First-principles data

At the VASP (RPBE) level, Rh/Ru/Ir(111) under +2% strain at 50 °C shows a d-band center of -1.77 eV, a min. ΔE$_{ex}$ with the 2nd layer of 0.43 eV, an energy change upon adsorption of CO of -1.43 eV and a ν(M–CO) of atop CO of 464 cm⁻¹.
According to our DFT code (PBE), Ir(111) at +1.5% strain, 400 °C has a d-band center of -2.33 eV, a min. ΔE$_{ex}$ with the 2nd layer of 0.00 eV, a C–O stretch frequency of on-top CO of 2045 cm⁻¹ and a fractional coverage of CO of 0.28 ML.